Formula, Space group, Functional, net magnetic moment μ [μB per atom]
Hf2MnVPt4, #65, r2SCAN+rVV10, 0.8
Y2Co2In, #71, GGA-PBEsol, 0.1